DFT results

Within rev-vdW-DF2, 8-layer MoSe2 with AbA BcB CaC AbA BcB CaC AbA BcB stacking (bottom-up stacking notation, uppercase anions) (remark: not checked against measurements) is found to have an avg. ESP at layer 8 atoms minus avg. ESP at layer 7 atoms (bottom-up numbering) of -63.9 mV.